First-principles data

Task: estimate the PBE0-D3(BJ) result for the gas-phase reaction Ti(NEtMe)4 + HF → TiF(NEtMe)3 + HNEtMe (remark: not checked against measurements; the reactants first form a complex; the barrier from the reactants' complex may be much higher).
Answer: enthalpy of activation at 298 K (one step, relative to separated reactants) -43.4 kJ/mol and ΔS_act at 298 K, 1 bar (one step, reactants at infinite separation) -170 J/(mol K)

Task: estimate the r2SCAN+rVV10 result for a shorted PbTiO3 FeCAP (P4mm phase, (001) orientation) with RuO2-terminated SrRuO3(001) on both sides (17 cation planes thick, ending in PbO, cubic perovskite SrRuO3 strained to fit the film, abrupt single-domain model, with Ba in place of all the outermost cations at its top interface, polarized away from the top interface) (remark: not checked against measurements; sensitive to spin; a band edge is near the Fermi level in r2SCAN+rVV10, so carriers may spill into the film; a band edge is near the Fermi level in r2SCAN+rVV10, so carriers may spill into the film in the reference capacitor).
Answer: change in the top electron barrier on going from the stoichiometric to the off-stoichiometric interface 0.26 eV

Q: What does LDA on r2SCAN+rVV10 geometries give for a freestanding Hf0.5Zr0.5O2 membrane with (010) faces and 8 cation layers, derived from the polar oIII polymorph (Pca2_1) (polar axis c, Hf and Zr in alternate planes, with 2 H2O taken up on each face per 27 Å² cell) (remark: the same calculation in r2SCAN+rVV10 missed its lab check)?
A: The E_surf (mean of both faces, relative to the crystal and free H2O at 0 K) is -0.42 J/m2 and the average adsorption energy E_ads per H2O molecule, referenced to the clean slab (negative if favourable) is -2.026 eV.

Q: What does r2SCAN+rVV10 give for 1,2,4-triazole adsorbed on amorphous SiO2 with a methylated surface, used as a model of SiOCH, having 2.8 Si-CH3 and 1.4 OH per square nanometer (1.45 nm² cell) (remark: one patch of a glass that a learned potential made; the slab may have a lower form)?
A: The change in the cell's dipole moment on adsorption (positive if its positive end points outward) is 0.00 e Å, the zero-point vibrational energy correction to E_ads is 0.05 eV and the ΔS_ads (harmonic, 250 °C, 1 bar) is -173 J/(mol K).

Q: What does rev-vdW-DF2 give for Nb substituting for one Al atom at a depth of 2.8 Å in Al-terminated RuAl(100)?
A: The Nb z-coordinate relative to the top atoms of the clean slab (positive towards vacuum) is -2.85 Å, the shift of Nb from its lattice site is 0.04 Å, the Nb–Ru nearest-neighbour distance is 2.59 Å, the Nb–Al nearest-neighbour distance is 2.93 Å, the Nb Bader charge is 1.23 e and the maximum displacement of the host atoms is 0.08 Å.

Q: What does r²SCAN give for a vacancy of O next to interstitial H in β-Ga2O3 (C2/m) (charge +1, on the O site with 3 Ga at 1.84 to 1.94 Å, atom: O with 4 Ga at 1.92 to 2.08 Å, 2.5 Å from the defect) (remark: the H fills the vacancy)?
A: The QTAIM atomic charge of O in the ground state is -1.30 e and the change in O Bader charge relative to the perfect crystal is 0.01 e.

Q: What does r2SCAN+rVV10 give for a freestanding ZrO2 membrane with (001) faces and 6 cation layers, derived from the polar oIII polymorph (Pca2_1) (polar axis c, 1×2 cell, with 2 × (OH⁻ added on the positive face and H⁺ added on the negative face), doped with 1 Ge for Zr per 53 Å² cell, dopants in the outermost cation layer at the polarization's negative face) (remark: not checked against measurements)?
A: The ΔE_sol(Ge) (rutile GeO2 in, monoclinic ZrO2 out) is -0.521 eV per Ge.

Task: estimate the r2SCAN+rVV10//rev-vdW-DF2 result for RuO(CH3)F3* dissociation into RuOF3* and CH3* on Ru(0001) (remark: the same calculation in rev-vdW-DF2 missed its lab check; further bonds break past the saddle).
Answer: E_a from the adsorbed reactant 0.60 eV

Q: What does one-shot HSE06 on r2SCAN+rVV10 orbitals and geometries give for a freestanding HfO2 membrane with (100) faces and 6 cation layers, derived from the polar oIII polymorph (Pca2_1) (polar axis c, with 1 NH3 taken up on each face per 25 Å² cell) (remark: not checked against measurements; sensitive to the arrangement of H; the k-mesh can miss a band edge)?
A: The electron affinity χ referenced to the bulk CBM on the side with the higher vacuum level is 1.25 eV and the bulk-referenced electron affinity (lower-vacuum-level side) is 0.03 eV.

Q: What does ωB97M-V//ωB97X-D3(BJ) give for gas-phase SnCl2(AsH3) fragmenting into SnCl(AsH3) and atomic chlorine (remark: not checked against measurements)?
A: The 0 K bond dissociation energy is 3.99 eV.

Task: estimate the RPBE result for CoSi2 (Fm-3m) (fluorite-type structure, in shear on (001) along [110], other stresses relaxed) (remark: the same calculation in r2SCAN missed its lab check; in r2SCAN an instability sets in before the peak).
Answer: τ_ideal (true shear stress, first peak) 22.7 GPa

Task: estimate the rev-vdW-DF2 result for a bilayer of H-WSTe (Te-W-S from the bottom) on MoSe2 in AbA AcA stacking (sites lettered from the bottom, anions in capitals, strained to a common lattice) (remark: not checked against measurements; sensitive to the choice of valence shells).
Answer: energy relative to AbA BaB stacking 83.45 meV per unit cell and vertical separation between the closest atomic planes of neighboring layers 3.916 Å

Task: estimate the r²SCAN result for Ag on Zn's site next to interstitial H in wurtzite ZnO (P63mc) (charge 0, Cs symmetry, local vibrational mode: the 3rd highest of 4, a bend or wag of H across its bond to O).
Answer: harmonic vibrational frequency 720 1/cm and harmonic vibrational frequency with ¹⁸O substituted for ¹⁶O at an O site 0.98 Å from the defect H atom 716 1/cm

Q: What does B2GP-PLYP-D3(BJ)//ωB97X-D3(BJ) give for the gas-phase reaction e + RuBr2(CO)4 → CO⁺ + RuBr2(CO)3 + 2e (remark: not checked against measurements)?
A: The E_th (thermochemical, 0 K) is 15.30 eV.

Task: estimate the ωB97X-D3(BJ) result for gaseous W(NMe2) (name: (dimethylamido)tungsten).
Answer: stockholder (Hirshfeld) charge on W 0.01 e, Hirshfeld charge of the dimethylamido group -0.02 e, Hirshfeld atomic spin population of tungsten 2.96 and Hirshfeld ρ_spin(NMe₂) 0.04

Q: What does ωB97M-V//ωB97X-D3(BJ) give for the gas-phase dissociation CHF2I → CHFI + F (remark: not checked against measurements)?
A: The 0 K bond dissociation energy is 4.99 eV.

Q: What does r2SCAN+rVV10 give for a free-standing (010) film of 6 cation layers cut from polar orthorhombic (Pca21) ZrO2 (polar axis c, with 1 HF taken up on each face per 27 Å² cell) (remark: not checked against measurements; sensitive to the arrangement of H)?
A: The magnitude of the vacuum potential step across the slab is 0.00 eV and the shift in bulk-based ionization potential from the bare-slab value (averaged over both surfaces) is 0.55 eV.

Q: What does PBE0-D3(BJ)//ωB97X-D3(BJ) give for the product complex (PC) for the silylation MoO2F2(g) + SiH2Cl2(g) → MoO2(SiHCl2)F(g) + HF(g) (singlet) (remark: not checked against measurements)?
A: The H_rel (298 K, separated reactants as zero) is 73.9 kJ/mol.

Q: What does GGA-PBEsol give for Al3Sc (L12, Cu3Au structure type), Σ5 (210)[001] symmetric tilt GB, Ni on Al site (one solute atom per 1.12 nm²) (remark: not checked against measurements)?
A: The E_seg at the most stable segregation site, relative to a substitutional site in bulk Al3Sc (negative if bound) is -0.91 eV.

Task: estimate the DD-PBE0 result for N on O's site in amorphous Ga-Zn oxide (Ga:Zn = 1:5) (at an O site originally bonded to Ga at 1.80 Å, Ga at 1.82 Å, Zn at 1.96 Å) (remark: a learned potential made the glass; not checked against measurements, and a related check on crystals missed; one site in one model).
Answer: energy change on filling the oxygen vacancy from ½N2 (charge 0 before and -1 after, Fermi level at the conduction band edge, negative if favourable) -0.12 eV and energy change on filling the oxygen vacancy from ½N2 (charge +2 before and -1 after, Fermi level at the conduction band edge, negative if favourable) -2.69 eV

Q: What does GGA-PBEsol give for the band of the bend of OH bonded to two Al (the 6th highest in wavenumber of 6 such; one mode per cell) on amorphous Al2O3 with a surface OH density of 7.2 nm⁻² (1.1 nm² cell) (remark: not checked against measurements; one small patch, and a learned potential made the glass)?
A: The surface-normal component of the infrared intensity per cell is 21 km/mol.

Task: estimate the optB88-vdW//rev-vdW-DF2 result for SiClF3 adsorbed on Si-terminated ZrSi2(021) (axes c < a < b) (remark: the same calculation in rev-vdW-DF2 missed its lab check).
Answer: binding energy to the surface (negative if bound) -0.33 eV and ΔE_form (ref. HF(g), SiH4(g), HCl(g), H2(g)) -5.15 eV

Q: What does r2SCAN+rVV10 give for layered hexagonal GaN alloyed with Nd (4.17% of the cation sublattice), flat layers imposed (stress-free, one quasi-random Ga46Nd2N48 cell)?
A: The V per cation is 22.85 Å³ and the ratio of the c to the a lattice parameter is 1.420.

Q: What does RPBE//r2SCAN+rVV10 give for the reaction Si-H* + SiHCl3 → Si-Cl* + SiH2Cl2 (ligand's swap with surface hydrogen) on hydrogen-passivated Si(100)-2×1 surface with one H bonded to each dimer Si atom (1.18 nm² cell) (remark: not checked against measurements)?
A: The energy change on reactant adsorption (adsorbed minus separated) is 0.25 eV, the reaction energy from separated reactants to separated products is 0.06 eV, the E(adsorbed products before desorption) − E(separated reactants) is 0.26 eV and the E_des of the gas-phase product is -0.20 eV.

Task: estimate the HSE06 on r2SCAN geometries result for an O atom (bonded to 2 In, 1 Ga and 1 Zn; 3.31 Å from the defect) at an O vacancy holding two H (charge 0; as two H on metals; the missing O was bonded to 3 In and 1 Ga; nearest metals Ga at 1.7 Å, In at 2.1 Å, In at 2.3 Å, In at 2.6 Å and Zn at 3.4 Å) in amorphous InGaZnO4 (remark: such values missed their lab check; a learned potential made the glass).
Answer: ¹⁷O quadrupole coupling constant (C_Q) 2.34 MHz

Task: estimate the rev-vdW-DF2 result for CO2 adsorbed on Rh(111) already carrying 6.0 CO adsorbates per square nanometre (1.01 nm² cell).
Answer: max. O-C bond length (adsorbate) 1.18 Å

Task: estimate the HSE06 result for F in an interstitial position in cubic Sc2O3 (Ia-3, #206) (remark: a lower state may be missing; the host's gap may be too narrow; the guest may have taken a host atom's site; this method missed its lab check).
Answer: transition level ε(2+/3+) measured from the VBM 0.36 eV, transition level ε(2+/3+) measured down from the CBM 5.35 eV, transition level ε(+/2+) measured from the VBM 0.70 eV, transition level ε(+/2+) measured down from the CBM 5.01 eV, transition level ε(-/+) measured from the VBM 1.53 eV and transition level ε(-/+) measured down from the CBM 4.19 eV

Q: What does r2SCAN+rVV10//rev-vdW-DF2 give for the reaction HCOOH* → CHOH* + O* on Mo(321) (remark: the same calculation in rev-vdW-DF2 missed its lab check)?
A: The E_a from the adsorbed reactant is 0.44 eV and the E_TS relative to the gas-phase reactant is -1.60 eV.

Q: What does rev-vdW-DF2 give for the reaction W(Cp)* → W* + (Cp)* on W(110) (remark: this method puts whole depositions too far uphill)?
A: The energy of reaction with all species adsorbed separately is -0.06 eV.

Task: estimate the r2SCAN+rVV10//rev-vdW-DF2 result for the CoCl2 + Al → AlCl + CoCl reaction with all species adsorbed on Co(0001) (remark: this method puts whole depositions too far uphill).
Answer: energy of reaction with all species adsorbed separately -0.74 eV

Q: What does ωB97X-D3(BJ) give for the gas-phase reaction SiCl3(CH2CH2CH3) + cyclo[CH2SiH2CH2SiH2] → SiCl2(CH2CH2CH3)(CH2SiH2CH2SiH2Cl) (second reactant: a molecular model of a carbosilane ring of two Si; surface modeled: a low-k organosilicate)?
A: The Si–Cl distance in the product (broken bond) is 5.38 Å, the Si–Cl Mayer bond order in the product (broken bond) is 0.00, the length of the newly formed Si–C bond in the product is 1.84 Å, the Si-C Mayer BO (bond formed, product) is 1.12, the length of the newly formed Si–Cl bond in the product is 2.07 Å and the Si-Cl Mayer BO (bond formed, product) is 1.10.

Task: estimate the B3LYP-D4/C-PCM with no outer waters result for the [Si(C7H5O3)(OH)3] species in an aqueous medium (tetrahedral, singlet, ligand bound by 1 carboxyl O, protonated at phenolic O; ligand, in any protonation state: salicylate).
Answer: bond length r(O-H) at the H bearing the most positive charge 0.969 Å, zero-point energy 398.2 kJ/mol and coordination number of silicon 4